Calculated properties

Formula & Method & Remark & 0 K thermochemical limit for the reaction [eV] \\
\hline
gas-phase dissociative ionization e⁻ + Se(NMe2)(OH) → Se(NMe2) + OH⁺ + 2 e⁻ & r2SCAN-D4//ωB97X-D3(BJ) & not checked against measurements & 15.45 \\
gas-phase dissociative electron attachment e⁻ + SiF4(PMe3) → SiF4⁻ + PMe3 & B2GP-PLYP-D3(BJ)//ωB97X-D3(BJ) & not checked against measurements & 0.60 \\
the gas-phase dissociative electron attachment e⁻ + GaMe2(O2CH) → GaMe2⁻ + O2CH & ωB97M-V//ωB97X-D3(BJ) & not checked against measurements & 4.14 \\
gas-phase dissociative electron attachment e⁻ + InMe(NHtBu) → InMe⁻ + NHtBu & PBE0-D3(BJ)//ωB97X-D3(BJ) & not checked against measurements & 1.13 \\